Compound  Symmetry  System  Functional  Remark  Result
tetragonal AgZnVS<sub>4</sub>  I-4, tetragonal  -  DFT (PBEsol)  doubtful: the gap is so narrow that the bands may be inverted  conduction-band effective mass 0.42 mₑ
Sc6NiRu2Ir3  C2/m  +2% uniaxial strain along [010]  DFT (PBEsol)  -  frequency of the lowest Γ-point optical mode (negative values denote imaginary frequencies) 102.6 cm⁻¹
Sc2LaAl9  R-3m  -  DFT (PBEsol)  -  D(E) averaged from about 0.4 eV below to about 0.4 eV above E<sub>F</sub> 0.527 states/eV per atom; Hill shear modulus 47.82 GPa; VRH-averaged elastic modulus E 120.5 GPa; elastic constant C<sub>11</sub> 147.4 GPa; elastic constant C<sub>12</sub> 50.60 GPa; elastic constant C<sub>13</sub> 48.93 GPa
Ta2Ru  P-3m1  -  r2SCAN meta-GGA  -  electrical resistivity at 300 K 12.2 μΩ·cm
monoclinic ordered Cd<sub>0.75</sub>Zn<sub>0.25</sub>Se<sub>0.75</sub>Te<sub>0.25</sub>  Pm, monoclinic  -  optB88-vdW  doubtful: it includes the strain energy of another functional's geometry  heat of formation -0.56 eV per atom
orthorhombic KLi<sub>2</sub>Bi  Pmmn, orthorhombic  -  Hartree-Fock  -  volume per atom 32.0 Å³ per atom
trigonal Cd<sub>3</sub>Zn<sub>3</sub>S<sub>2</sub>Se<sub>4</sub>  P3m1, trigonal  ε_[1-100] = -1.6%, uniaxial  PET-OMat-S (machine-learned potential)  -  elastic strain energy 1.076 meV atom⁻¹; uniaxial stress (+ tensile, − compressive) -0.847 GPa
trigonal Hf<sub>2</sub>Ti<sub>2</sub>C  P-3m1, trigonal  at the lattice parameters of Hf<sub>2</sub>Ti<sub>2</sub>O  HSEsol  -  D(E) averaged from about 0.2 eV below to about 0.2 eV above E<sub>F</sub> 0.391 states/eV per atom